Simulation summary

At the r²SCAN level, Sc4NiPt3 [Pmmm] shows a nearest neighbours (Sc–Ni) of 2.76 Å and a nearest neighbours (Sc–Pt) of 2.80 Å.
According to r2SCAN+rVV10, Ba2InAlTe5 [Cmc21] has a nearest neighbours (Al–Te) of 2.58 Å, a nearest neighbours (In–Te) of 2.79 Å and a nearest neighbours (Ba–Te) of 3.44 Å.
At the r²SCAN level, Ca2LaMg2In2 [R-3m] shows a nearest neighbours (Mg–In) of 2.92 Å, a nearest neighbours (Ca–In) of 3.35 Å and a nearest neighbours (La–Mg) of 3.48 Å.
According to r²SCAN, Y8Si5As [I-4] has a nearest neighbours (Y–Si) of 2.87 Å and a nearest neighbours (Y–As) of 2.89 Å.
According to r2SCAN+rVV10, Cs3Rb2KI6 [C2/m] has a nearest neighbours (K–I) of 3.56 Å, a nearest neighbours (Rb–I) of 3.64 Å and a nearest neighbours (Cs–I) of 3.79 Å.
At the r²SCAN level, TiTe [I41md] shows a nearest neighbours (Ti–Te) of 2.79 Å.
At the r²SCAN level, Mg5WRh6 [Immm] shows a nearest neighbours (W–Rh) of 2.58 Å and a nearest neighbours (Mg–Rh) of 2.63 Å.
According to r²SCAN, Rb2BiWO4(PO4) [Ibca] has a nearest neighbours (P–O) of 1.54 Å, a nearest neighbours (W–O) of 1.77 Å, a nearest neighbours (Bi–O) of 2.37 Å and a nearest neighbours (Rb–O) of 2.84 Å.
At the r²SCAN level, YRhGa6 [P4/mmm] shows a nearest neighbours (Ga–Ga) of 2.39 Å, a nearest neighbours (Rh–Ga) of 2.52 Å and a nearest neighbours (Y–Ga) of 3.19 Å.
At the r²SCAN level, Fe2Ni5 [C2/c] shows a nearest neighbours (Fe–Ni) of 2.44 Å and a nearest neighbours (Ni–Ni) of 2.47 Å.
According to r²SCAN, Ni2Pd4Pt3 [C2/m] has a nearest neighbours (Ni–Pt) of 2.61 Å, a nearest neighbours (Ni–Pd) of 2.67 Å, a nearest neighbours (Pd–Pt) of 2.68 Å and a nearest neighbours (Pt–Pt) of 2.68 Å.
At the r²SCAN level, Hf2TiC2 [Pmmn] shows a nearest neighbours (Ti–C) of 2.10 Å and a nearest neighbours (Hf–C) of 2.22 Å.
According to r²SCAN, Hf2RhIr [Cmcm] has a nearest neighbours (Hf–Rh) of 2.67 Å and a nearest neighbours (Hf–Ir) of 2.75 Å.
At the r2SCAN+rVV10 level, CsNaMgTe2 [C2/m] shows a nearest neighbours (Mg–Te) of 2.78 Å, a nearest neighbours (Na–Te) of 2.98 Å and a nearest neighbours (Cs–Te) of 3.85 Å.
According to r²SCAN, Hf3IrN [Cmcm] has a nearest neighbours (Hf–N) of 2.27 Å and a nearest neighbours (Hf–Ir) of 2.74 Å.
According to r²SCAN, Cr5Se8 [P-3m1] has a nearest neighbours (Cr–Se) of 2.49 Å.
At the r²SCAN level, RbBi(SCN)4 [P21212] shows a nearest neighbours (C–N) of 1.18 Å, a nearest neighbours (C–S) of 1.60 Å, a nearest neighbours (Bi–N) of 2.33 Å and a nearest neighbours (Rb–N) of 3.16 Å.
According to r²SCAN, Mg2Pd5ZnB2 [P4/mbm] has a nearest neighbours (Pd–B) of 2.19 Å, a nearest neighbours (Mg–B) of 2.62 Å and a nearest neighbours (Pd–Zn) of 2.62 Å.
According to r²SCAN, TiVMn [Imma] has a nearest neighbours (V–Mn) of 2.47 Å and a nearest neighbours (Ti–Mn) of 2.85 Å.
At the r2SCAN+rVV10 level, CsPaS3 [Pm-3m] shows a nearest neighbours (Pa–S) of 2.63 Å and a nearest neighbours (Cs–S) of 3.72 Å.
At the r²SCAN level, Nb5Ga13 [Cmmm] shows a nearest neighbours (Ga–Ga) of 2.57 Å and a nearest neighbours (Nb–Ga) of 2.66 Å.
According to r2SCAN+rVV10, KTlTaBr6 [P-31c] has a nearest neighbours (Ta–Br) of 2.57 Å, a nearest neighbours (K–Br) of 3.25 Å and a nearest neighbours (Tl–Br) of 3.26 Å.
According to r²SCAN, Ag2MgGaS4 [I-4] has a nearest neighbours (Ga–S) of 2.28 Å, a nearest neighbours (Mg–S) of 2.45 Å and a nearest neighbours (Ag–S) of 2.51 Å.
According to r²SCAN, Rb2K5Au3O2 [I4/mmm] has a nearest neighbours (K–O) of 2.61 Å, a nearest neighbours (Rb–O) of 2.68 Å and a nearest neighbours (K–Au) of 3.54 Å.
According to r2SCAN+rVV10, CsHgSbTe3 [Cmc21] has a nearest neighbours (Hg–Te) of 2.79 Å, a nearest neighbours (Sb–Te) of 2.91 Å and a nearest neighbours (Cs–Te) of 3.85 Å.
At the r2SCAN+rVV10 level, BaCaPBr [R3m] shows a nearest neighbours (Ca–P) of 2.89 Å, a nearest neighbours (Ba–P) of 3.11 Å and a nearest neighbours (Ca–Br) of 3.24 Å.
At the r²SCAN level, ordered Hf1.5Zr0.5Mn [P4/mmm] shows a nearest neighbours (Hf–Mn) of 2.89 Å and a nearest neighbours (Zr–Zr) of 3.11 Å.
According to r²SCAN, Ce3AuS6 [Cmc21] has a nearest neighbours (Au–S) of 2.42 Å and a nearest neighbours (Ce–S) of 2.73 Å.
At the r²SCAN level, BaTc2O8 [C2/m] shows a nearest neighbours (Tc–O) of 1.70 Å and a nearest neighbours (Ba–O) of 2.74 Å.
According to r²SCAN, Y5Ga2Sb [I4/mcm] has a nearest neighbours (Y–Ga) of 2.92 Å and a nearest neighbours (Y–Sb) of 3.25 Å.
According to r2SCAN+rVV10, Ba5PtSb2 [Pnma] has a nearest neighbours (Ba–Pt) of 3.07 Å and a nearest neighbours (Ba–Sb) of 3.52 Å.
According to r²SCAN, La2Cu3ZnSn4 [P-4m2] has a nearest neighbours (Cu–Sn) of 2.54 Å, a nearest neighbours (Zn–Sn) of 2.67 Å and a nearest neighbours (La–Sn) of 3.40 Å.